{"formula": "Rh₅V", "sg": "Cmmm", "xc": "DFT-r2SCAN", "imaginary part of the dielectric constant due to interband transitions at 3 eV": 20, "imaginary part of the dielectric constant due to interband transitions at 5 eV": 4.8}
{"formula": "Cu₈La₃Zn", "sg": "P3m1", "xc": "DFT-r2SCAN", "imaginary part of the dielectric constant due to interband transitions at 3 eV": 11, "imaginary part of the dielectric constant due to interband transitions at 5 eV": 7.5}
{"formula": "Nb3Cu2N", "sg": "P4132", "xc": "DFT-r2SCAN", "imaginary part of the dielectric constant due to interband transitions at 0.5 eV": 92, "imaginary part of the dielectric constant due to interband transitions at 0.75 eV": 53, "imaginary part of the dielectric constant due to interband transitions at 1 eV": 40, "imaginary part of the dielectric constant due to interband transitions at 1.25 eV": 31, "imaginary part of the dielectric constant due to interband transitions at 1.5 eV": 30, "imaginary part of the dielectric constant due to interband transitions at 2 eV": 25}
{"formula": "Ca₂Ir₃Ti", "sg": "P6₃/mmc", "xc": "DFT-r2SCAN", "imaginary part of the dielectric constant due to interband transitions at 0.5 eV": 43, "imaginary part of the dielectric constant due to interband transitions at 0.75 eV": 31, "imaginary part of the dielectric constant due to interband transitions at 1 eV": 29, "imaginary part of the dielectric constant due to interband transitions at 1.25 eV": 34, "imaginary part of the dielectric constant due to interband transitions at 1.5 eV": 29, "imaginary part of the dielectric constant due to interband transitions at 2 eV": 26}
{"formula": "AuCu₇Pd₄", "sg": "P-3m1", "xc": "DFT-r2SCAN", "imaginary part of the dielectric constant due to interband transitions at 0.5 eV": 18, "imaginary part of the dielectric constant due to interband transitions at 0.75 eV": 17, "imaginary part of the dielectric constant due to interband transitions at 1 eV": 21, "imaginary part of the dielectric constant due to interband transitions at 1.25 eV": 21, "imaginary part of the dielectric constant due to interband transitions at 1.5 eV": 20, "imaginary part of the dielectric constant due to interband transitions at 2 eV": 14}
{"formula": "Au₄InSrZn", "sg": "I-4m2", "xc": "DFT-r2SCAN", "imaginary part of the dielectric constant due to interband transitions at 3 eV": 7.7, "imaginary part of the dielectric constant due to interband transitions at 5 eV": 4.0}
{"formula": "Pt₇Zn₁₂", "sg": "Pbam", "xc": "DFT-r2SCAN", "imaginary part of the dielectric constant due to interband transitions at 3 eV": 9.1, "imaginary part of the dielectric constant due to interband transitions at 5 eV": 9.3}
{"formula": "C₂Nb₄SSn", "sg": "P-6m2", "xc": "DFT-r2SCAN", "imaginary part of the dielectric constant due to interband transitions at 3 eV": 11, "imaginary part of the dielectric constant due to interband transitions at 5 eV": 11}
{"formula": "GdMg2Ag", "sg": "Fm-3m", "xc": "DFT-r2SCAN", "imaginary part of the dielectric constant due to interband transitions at 3 eV": 9.0, "imaginary part of the dielectric constant due to interband transitions at 5 eV": 7.6}
{"formula": "GeMg₃Pt₁₂", "sg": "P4/mmm", "xc": "DFT-r2SCAN", "imaginary part of the dielectric constant due to interband transitions at 0.5 eV": 53, "imaginary part of the dielectric constant due to interband transitions at 0.75 eV": 43, "imaginary part of the dielectric constant due to interband transitions at 1 eV": 35, "imaginary part of the dielectric constant due to interband transitions at 1.25 eV": 32, "imaginary part of the dielectric constant due to interband transitions at 1.5 eV": 34, "imaginary part of the dielectric constant due to interband transitions at 2 eV": 37}
{"formula": "CaCu₆O₈", "sg": "Fm-3m", "xc": "DFT-r2SCAN", "imaginary part of the dielectric constant due to interband transitions at 3 eV": 6.3, "imaginary part of the dielectric constant due to interband transitions at 5 eV": 2.8}
{"formula": "HRuSc", "sg": "Pmma", "xc": "DFT-r2SCAN", "imaginary part of the dielectric constant due to interband transitions at 3 eV": 16, "imaginary part of the dielectric constant due to interband transitions at 5 eV": 9.0}
{"formula": "Ba2MgAg4Ga3", "sg": "P-4m2", "xc": "DFT-r2SCAN", "imaginary part of the dielectric constant due to interband transitions at 3 eV": 6.1, "imaginary part of the dielectric constant due to interband transitions at 5 eV": 4.5}
{"formula": "CuLa₂PtZn₄", "sg": "Amm2", "xc": "DFT-r2SCAN", "imaginary part of the dielectric constant due to interband transitions at 0.5 eV": 87, "imaginary part of the dielectric constant due to interband transitions at 0.75 eV": 47, "imaginary part of the dielectric constant due to interband transitions at 1 eV": 34, "imaginary part of the dielectric constant due to interband transitions at 1.25 eV": 26, "imaginary part of the dielectric constant due to interband transitions at 1.5 eV": 22, "imaginary part of the dielectric constant due to interband transitions at 2 eV": 24}
{"formula": "InZrTe", "sg": "P4/nmm", "xc": "DFT-r2SCAN", "imaginary part of the dielectric constant due to interband transitions at 3 eV": 17, "imaginary part of the dielectric constant due to interband transitions at 5 eV": 9.4}
{"formula": "ScMgGa", "sg": "P63/mmc", "xc": "DFT-r2SCAN", "imaginary part of the dielectric constant due to interband transitions at 3 eV": 14, "imaginary part of the dielectric constant due to interband transitions at 5 eV": 6.5}
{"formula": "Li₂SnZn", "sg": "Fm-3m", "xc": "DFT-r2SCAN", "imaginary part of the dielectric constant due to interband transitions at 0.5 eV": 41, "imaginary part of the dielectric constant due to interband transitions at 0.75 eV": 22, "imaginary part of the dielectric constant due to interband transitions at 1 eV": 23, "imaginary part of the dielectric constant due to interband transitions at 1.25 eV": 14, "imaginary part of the dielectric constant due to interband transitions at 1.5 eV": 13, "imaginary part of the dielectric constant due to interband transitions at 2 eV": 50}
{"formula": "Ir₂LaSn₂", "sg": "I4/mmm", "xc": "DFT-r2SCAN", "imaginary part of the dielectric constant due to interband transitions at 3 eV": 12, "imaginary part of the dielectric constant due to interband transitions at 5 eV": 8.8}
{"formula": "Ca₂GeMgN", "sg": "P4/mmm", "xc": "DFT-r2SCAN", "imaginary part of the dielectric constant due to interband transitions at 0.5 eV": 13, "imaginary part of the dielectric constant due to interband transitions at 0.75 eV": 13, "imaginary part of the dielectric constant due to interband transitions at 1 eV": 7.5, "imaginary part of the dielectric constant due to interband transitions at 1.25 eV": 3.9, "imaginary part of the dielectric constant due to interband transitions at 1.5 eV": 1.9, "imaginary part of the dielectric constant due to interband transitions at 2 eV": 2.8}
{"formula": "Cu₂InSc₂", "sg": "P4₂/mnm", "xc": "DFT-r2SCAN", "imaginary part of the dielectric constant due to interband transitions at 0.5 eV": 54, "imaginary part of the dielectric constant due to interband transitions at 0.75 eV": 52, "imaginary part of the dielectric constant due to interband transitions at 1 eV": 33, "imaginary part of the dielectric constant due to interband transitions at 1.25 eV": 25, "imaginary part of the dielectric constant due to interband transitions at 1.5 eV": 18, "imaginary part of the dielectric constant due to interband transitions at 2 eV": 17}
{"formula": "AgGeSn₂Te₄", "sg": "P2/m", "xc": "r2SCAN+rVV10", "imaginary part of the dielectric constant due to interband transitions at 3 eV": 20, "imaginary part of the dielectric constant due to interband transitions at 5 eV": 3.5}
{"formula": "Co₃Sn₇", "sg": "Im-3m", "xc": "DFT-r2SCAN", "imaginary part of the dielectric constant due to interband transitions at 3 eV": 30, "imaginary part of the dielectric constant due to interband transitions at 5 eV": 9.5}
{"formula": "AlNbTi", "sg": "Pnma", "xc": "DFT-r2SCAN", "imaginary part of the dielectric constant due to interband transitions at 3 eV": 20, "imaginary part of the dielectric constant due to interband transitions at 5 eV": 7.3}
{"formula": "C₂Se₂TiZr₃", "sg": "P3m1", "xc": "DFT-r2SCAN", "imaginary part of the dielectric constant due to interband transitions at 0.5 eV": 44, "imaginary part of the dielectric constant due to interband transitions at 0.75 eV": 38, "imaginary part of the dielectric constant due to interband transitions at 1 eV": 34, "imaginary part of the dielectric constant due to interband transitions at 1.25 eV": 27, "imaginary part of the dielectric constant due to interband transitions at 1.5 eV": 20, "imaginary part of the dielectric constant due to interband transitions at 2 eV": 9.7}
{"formula": "Ag₄Au₄In", "sg": "I4/mmm", "xc": "DFT-r2SCAN", "imaginary part of the dielectric constant due to interband transitions at 0.5 eV": 103, "imaginary part of the dielectric constant due to interband transitions at 0.75 eV": 54, "imaginary part of the dielectric constant due to interband transitions at 1 eV": 26, "imaginary part of the dielectric constant due to interband transitions at 1.25 eV": 13, "imaginary part of the dielectric constant due to interband transitions at 1.5 eV": 7.4, "imaginary part of the dielectric constant due to interband transitions at 2 eV": 4.2}
{"formula": "Ti₁₃Zr₃", "sg": "Amm2", "xc": "DFT-r2SCAN", "imaginary part of the dielectric constant due to interband transitions at 3 eV": 16, "imaginary part of the dielectric constant due to interband transitions at 5 eV": 6.0}
{"formula": "Al₂Ge₄Mo₃", "sg": "C2", "xc": "DFT-r2SCAN", "imaginary part of the dielectric constant due to interband transitions at 3 eV": 18, "imaginary part of the dielectric constant due to interband transitions at 5 eV": 19}
{"formula": "V4Mo2Ru3", "sg": "P-3m1", "xc": "DFT-r2SCAN", "imaginary part of the dielectric constant due to interband transitions at 0.5 eV": 87, "imaginary part of the dielectric constant due to interband transitions at 0.75 eV": 84, "imaginary part of the dielectric constant due to interband transitions at 1 eV": 75, "imaginary part of the dielectric constant due to interband transitions at 1.25 eV": 56, "imaginary part of the dielectric constant due to interband transitions at 1.5 eV": 44, "imaginary part of the dielectric constant due to interband transitions at 2 eV": 36}
{"formula": "PPdS₂Y₄", "sg": "P2/m", "xc": "DFT-r2SCAN", "imaginary part of the dielectric constant due to interband transitions at 0.5 eV": 43, "imaginary part of the dielectric constant due to interband transitions at 0.75 eV": 32, "imaginary part of the dielectric constant due to interband transitions at 1 eV": 21, "imaginary part of the dielectric constant due to interband transitions at 1.25 eV": 12, "imaginary part of the dielectric constant due to interband transitions at 1.5 eV": 7.9, "imaginary part of the dielectric constant due to interband transitions at 2 eV": 6.5}
{"formula": "GeSn₃Te₄", "sg": "P4/mmm", "xc": "r2SCAN+rVV10", "imaginary part of the dielectric constant due to interband transitions at 3 eV": 13, "imaginary part of the dielectric constant due to interband transitions at 5 eV": 1.8}
{"formula": "GdRu₂Si₂", "sg": "I4/mmm", "xc": "DFT-r2SCAN", "imaginary part of the dielectric constant due to interband transitions at 0.5 eV": 28, "imaginary part of the dielectric constant due to interband transitions at 0.75 eV": 26, "imaginary part of the dielectric constant due to interband transitions at 1 eV": 19, "imaginary part of the dielectric constant due to interband transitions at 1.25 eV": 14, "imaginary part of the dielectric constant due to interband transitions at 1.5 eV": 10, "imaginary part of the dielectric constant due to interband transitions at 2 eV": 15}
{"formula": "MgRhSc₂", "sg": "P4/mmm", "xc": "DFT-r2SCAN", "imaginary part of the dielectric constant due to interband transitions at 0.5 eV": 84, "imaginary part of the dielectric constant due to interband transitions at 0.75 eV": 41, "imaginary part of the dielectric constant due to interband transitions at 1 eV": 23, "imaginary part of the dielectric constant due to interband transitions at 1.25 eV": 18, "imaginary part of the dielectric constant due to interband transitions at 1.5 eV": 14, "imaginary part of the dielectric constant due to interband transitions at 2 eV": 14}